1. near-interface Ga dangling bond (three N neighbours) with an extra Br, Si₃N₄ on polar-face GaN, 0.6 Å inside GaN from interface 1, Si₃N₄/GaN on the (0001) Ga face: HISS (remark: one site in one model; the site was built around H, so may be tight; a lower structure may be missing; the passivant also bonds to other atoms; not checked against measurements) defect passivation energy with a reservoir of Br₂ molecules and a mid-gap Fermi level in GaN (negative for an exothermic reaction) -0.07 eV, energy of passivation by HBr with release of 1/2 H₂ (exothermic if negative), Fermi level at mid-gap of GaN 0.50 eV